Calculated properties

Calculations on a defect pair of a B dopant on a Si site and a B dopant on a Si site (B(Si)–B(Si)) in 4H-SiC (4H polytype, charge -1, C1 symmetry, local vibrational mode: the highest of 5, mostly of atoms other than the defect's B and B, in a phonon gap) with r²SCAN (remark: its lab check passed, but had no case like this) yield an isotope shift of the harmonic wavenumber (¹⁰B in place of ¹¹B at both of the defect's B) of 0.9 cm-1 and an isotope shift of the harmonic wavenumber (¹³C in place of ¹²C at a C 1.65 Å from the defect's B) of -7.0 cm-1. With PBEsol, we obtain for randomly located silicon vacancy defects (V_Si) in Ni3Si (Pm-3m) (5.8 per 100 lattice sites, or 23% of the Si sites, begun with parallel moments) a typical distance from Si to the nearest Si of 3.42 Å, a typical distance from Si to the nearest Ni of 2.40 Å and a typical distance from Ni to the nearest Ni of 2.42 Å. With r²SCAN+rVV10, we obtain for the reaction Si-Si + HBr → Si-Br + H-Si of one molecule with one Si-Si bond in hydrogenated amorphous silicon, with 10% H (modelled as H12Si108) (at one 2.29 Å bond picked as typical, with the attacked Si bonded to 1 H and 3 Si, and the leaving Si to 4 Si at angles of 103°, 113° and 123° to the bond, in the product) (remark: a learned potential made the glass; other bonds change too; the attacked bond doesn't fully break) a Bader charge of the attacked Si of 0.57 e, a Bader charge of the leaving Si of -0.09 e, a Bader charge of the molecule's Br of -0.61 e and a Bader charge of the transferred H of -0.74 e. Calculations on the ML SnS2/ML Al2Se3 vdW heterostructure (Al2Se3 in the polar α-In2Se3 phase) (1×1 on 1×1 cells, the polar layer strained to fit, the polar layer's dipole away from SnS2, which lies on its sixfold side) with optB86b-vdW (remark: not checked against measurements) yield a valence band offset (SnS2's edge minus the polar layer's) of -0.443 eV, a valence band edge of SnS2 relative to the vacuum below the polar layer of -5.004 eV, a conduction band offset (SnS2's edge minus the polar layer's) of -0.448 eV and a conduction band edge of SnS2 relative to the vacuum below the polar layer of -3.481 eV. With r²SCAN molecular dynamics, we obtain for one impact of a neutral 25 eV F atom on monoclinic HfO2(-111) after fluorination to a coverage of 18.3 F/nm² (incident along the normal, aimed at a point 0.1 Å from the highest Hf atom, on a line that passes 0.54 Å from F 1.8 Å above the top and 0.10 Å from Hf at the top, slab at 0 K) (remark: not checked against measurements; one trajectory, not a mean) a relaxed depth of the F that stays (below the host's highest atom, negative above it) of -1.5 Å, a number of the slab's bonds left broken (between the atoms that remain, after relaxing) of 1 and a number of new bonds in the slab (between the atoms that remain, after relaxing) of 1. Calculations on the removal of one surface atom as Nb(g) on initially clean Nb(110) after adsorption of 1.1 O atoms per nm² (0.92 nm² cell) with RPBE//r²SCAN+rVV10 (remark: not checked against measurements; an upper bound) yield a removal energy (at the easiest site found, with any ligands taken from the surface) of 7.28 eV. With r²SCAN, we obtain for a Ga atom (bonded to 4 O; 2.90 Å from the defect) at interstitial H (charge +1; as a hydroxyl; nearest metals Ga at 2.4 Å, Ga at 2.4 Å, Ga at 2.6 Å, Ga at 2.9 Å and Ga at 2.9 Å) in amorphous Ga-Zn oxide (Ga:Zn = 2:1) (remark: such values missed their lab check; a learned potential made the glass; includes a lasting rearrangement of the glass) a quadrupole coupling C_Q of ⁷¹Ga of 20.0 MHz and a field-gradient asymmetry η of 0.83. Calculations on an O vacancy (charge 0; 0.6 Å into the amorphous SiO2 from the interface at the C face (000-1) of 4H-SiC; nearest its centre are Si at 1.0 Å, C at 1.2 Å and O at 1.8 Å) in a stack of nitrided SiO2 on the 4H-SiC{0001} faces with PBEsol on HSE06 geometries (remark: atoms' shifts narrowly missed their lab check; one small model of the interface; a lower structure may be missing) yield an initial-state Si 2p binding-energy shift caused by the defect (one atom 1.0 Å from the defect's centre) of 0.35 eV, an initial-state C 1s binding-energy shift caused by the defect (one atom 1.2 Å from the defect's centre) of -1.03 eV, an initial-state O 1s binding-energy shift caused by the defect (one atom 1.8 Å from the defect's centre) of 0.07 eV, an initial-state O 1s binding-energy shift caused by the defect (one atom 2.3 Å from the defect's centre) of 0.08 eV, an initial-state O 1s binding-energy shift caused by the defect (one atom 2.4 Å from the defect's centre) of -0.01 eV and an initial-state Si 2p binding-energy shift caused by the defect (one atom 2.5 Å from the defect's centre) of 0.33 eV. With r²SCAN ΔSCF, we obtain for an In atom (with a share of the trapped electrons; neighbours O at 2.08, 2.09 and 2.28 Å; nearest metal Zn at 2.60 Å; 2.93 Å from the defect) at interstitial H (charge -1; as a hydroxyl; nearest metals Zn at 2.4 Å, In at 2.8 Å, In at 2.9 Å, In at 3.0 Å and In at 3.1 Å) in amorphous In-Zn oxide (In:Zn = 2:1) (remark: not checked against measurements; a learned potential made the glass; metals trap two of the electrons, and in HSE06 such forms are almost never as stable as charge +1; without the cell's charged background, about 0.2 eV higher per unit of positive charge) a core-level In 3d binding-energy shift (relative to its element's mean in the defect-free film) of -0.16 eV. With RPBE on rescaled rev-vdW-DF2 geometries, we obtain for out-diffusion of hydrogen at the stepped (321) surface of molybdenum (the most weakly bound atom of an adsorbed layer of 10.8 H atoms/nm² (6 per cell), with the others left on the surface, from its most stable site 2.15 to 4.3 Å deep to that up to 2.15 Å deep) (remark: not checked against measurements; not the effective barrier, as the route passes a lower minimum that would trap the atom) an energy of the saddle point relative to the starting site (without zero-point energy) of 0.30 eV. Calculations on 3C-SiC (F-43m) with Se on 3.12% of the C sites (1.5×10²¹ cm⁻³) (periodic array of neutral dopants, at the undoped r2SCAN lattice, no spin-orbit coupling) with r²SCAN (remark: not checked against measurements; the mass is rough, as the band is strongly mixed) yield a band velocity relative to the undoped band's (corrected for the array's band folding, at the Fermi surface) of 1. With HISS, we obtain for an O vacancy near the SiO2/strained-Si0.75Ge0.25(001) interface, strain set by Si (0.4 Å into the amorphous SiO2 from interface 1, at a site bonded to 2 Si) (remark: one site in one model; one charge is only metastable; the same calculation in HSE06 missed its lab check) a transition level above valence band of Si0.75Ge0.25 (+2/0) of -1.27 eV and a transition level above valence band of Si0.75Ge0.25 (+1/0) of -2.60 eV. Calculations on solute Cr atoms in ZrSi2 (Cmcm) (rich limits set by the pure elements or spontaneous vacancies, ignoring other compounds) with r²SCAN (remark: not checked against measurements) yield an equilibrium activation energy of diffusion as an interstitial, from its most stable site (Zr-rich) of 3.50 eV and an equilibrium activation energy of diffusion as an interstitial, from its most stable site (Si-rich) of 3.30 eV. With harmonic transition-state theory on RPBE//rev-vdW-DF2, we obtain for the reaction Ti(N(CH3)2)3(Cp)* → Ti(CH3NCH2)(N(CH3)2)2(Cp)* + H* on Si/Ti-terminated C54-TiSi2(131) (axes a < b < c) (remark: the barrier may be too low, as DFT didn't follow the whole path) a log10 of the reaction probability per collision from the gas (300 °C) of -19.6. Calculations on rutile TiO2 with 1 In for Ti and 1 interstitial Li in 16 formula units (lowest arrangement found, stress-free, space group P1) with r²SCAN+rVV10 (remark: not checked against measurements; the rutile cell can't hold a distortion that may lower it) yield a share of O in the valence band edge of 0.98, a share of Ti in the conduction band edge of 0.94 and a share of O in the conduction band edge of 0.06. Calculations on an O atom (in O2; bonded to O, and to Ge of the surface; one of 2 alike) of reacted O3 (split into O (on Ge) and O2 (on Ge)) on Ge(100)-(2×1):H,OH with one of each on every dimer and all OH along the same edge of the row (coverage 0.78 per nm²) with r²SCAN+rVV10 (remark: other products may be lower) yield a bond length O-O of 1.48 Å, a bond length O-Ge (to the surface) of 1.81 Å and a height above the adsorbate-free surface's top heavy atom of -0.2 Å. Calculations on an isolated Ti adatom at the B-type step (triangular microfacet) on Rh(111) with transition-state theory on RPBE with PBEsol's prefactor (remark: the same calculation in r2SCAN+rVV10 missed its lab check on barriers) yield a rate per path of hopping on the terrace (25 °C) of 8e+07 s⁻¹, a rate per path of hopping on the terrace (100 °C) of 6.6e+08 s⁻¹, a rate per path of hopping on the terrace (250 °C) of 7.3e+09 s⁻¹ and a rate per path of hopping on the terrace (400 °C) of 2.8e+10 s⁻¹. Calculations on an In atom (bonded to 5 O; 3.99 Å from the defect) (the higher in coupling of 2 such) at an O vacancy with one H 2.2 Å away (charge -1; as H on metal; the missing O was bonded to 1 In, 1 Ga and 2 Zn; the metals nearest to the vacant site are Zn at 1.4 Å, Ga at 1.5 Å, Zn at 2.0 Å, In at 2.4 Å and Zn at 3.4 Å) in a-InGaZnO (In:Ga:Zn = 4:2:3) with r²SCAN (remark: such values missed their lab check, which had only other elements; a learned potential made the glass; it may ionize in a larger cell; metals trap two of the electrons, and in HSE06 such forms are almost never as stable as charge +1) yield a quadrupole coupling C_Q of ¹¹⁵In of 267 MHz and a field-gradient asymmetry η of 0.60. With r²SCAN+rVV10 on rescaled r²SCAN geometries, we obtain for P at an interstitial site (P(i)) in TiAl3 (I4/mmm) (under 1 bar each of PH3 and H2, if no compound forms) (remark: not checked against measurements) a log10 of the solubility in P atoms per host atom (100 °C) of -15.7, a log10 of the solubility in P atoms per host atom (400 °C) of -8.5 and a log10 of the solubility in P atoms per host atom (800 °C) of -5.0. With r²SCAN with semicore states, we obtain for an O atom (bonded to 3 In at 2.08 to 2.10 Å) in a-InGaZnO (In:Ga:Zn = 10:1:1) (defect-free, quenched sample 7) (remark: such values missed their lab check; a learned potential made the glass) a quadrupole coupling C_Q of ¹⁷O of 4.41 MHz. Calculations on the metal atom (of those within 4 Å) whose 1s level changes most at interstitial H (charge +1) in a-InGaZnO (In:Ga:Zn = 1:1:4) with r²SCAN ΔSCF (remark: not checked against measurements; a learned potential made the glass; some sites include a lasting rearrangement of the glass) yield a scatter (1σ) of the core-level Ga 2p binding-energy shift (over 4 sites where that is Ga) of 0.23 eV and a scatter (1σ) of the core-level Zn 2p binding-energy shift (over 14 sites where that is Zn) of 0.37 eV. Calculations on B on Ga's site next to interstitial Be in wurtzite GaN (P63mc) (charge +1, spin 1/2, about Cs symmetry, nucleus: Ga with 4 N at 1.93 to 1.95 Å, 4.81 Å from the atom with the most spin, mean of 2 alike) with r²SCAN on HSE06 geometries (remark: this charge is never the stable one; the isotropic part lacks core polarization; in a test radical the isotropic part was over 25% off the all-electron value) yield an isotropic ⁶⁹Ga hyperfine coupling a of 52.5 MHz and an axial ⁶⁹Ga hyperfine coupling b (A∥ = a + 2b) of 2.28 MHz. Calculations on a surface Cu atom (bonded to 8 Cu, and to Mg of the adsorbate; level with the adsorbate-free surface's top heavy atom; one of 4 alike) beside reacted MgCp2 (split into C5H5Mg (on Cu) and C5H5 (on Cu)) on adsorbate-free Cu(100) (coverage 0.99 per nm²) with r²SCAN ΔSCF on r²SCAN+rVV10 geometries (remark: its lab check passed, but had no case like this; other products may be lower) yield a core-level Cu 2p3/2 binding energy (from the Fermi level, calibrated to one measured line) of 932.67 eV, a core-level Cu 2p3/2 binding-energy shift (relative to the substrate's own line) of -0.14 eV, an initial-state part of the Cu 2p3/2 shift (relative to the substrate's own line) of -0.32 eV and a final-state (screening) part of the Cu 2p3/2 shift (relative to the substrate's own line) of 0.18 eV. With r²SCAN ΔSCF on r²SCAN+rVV10 geometries, we obtain for a C atom (in C2H3O2; bonded to 2 O and C) of reacted acetic acid (split into C2H3O2 (on Sn) and H (on O)) on pristine (110) facet of rutile-type SnO2 (coverage 0.78 per nm²) (remark: not checked against measurements; other products may be lower) an initial-state part of the C 1s shift (relative to C bonded to 2 O and C in gaseous AcOH) of 1.99 eV.